Computed values

ZnSiO<sub>3</sub> in Ibam, orthorhombic, Sn dopant on a Si site, substitution level 1/8 | r²SCAN+rVV10 (remark: doubtful: the cell isn't fully relaxed) | substitution energy: 4.9 eV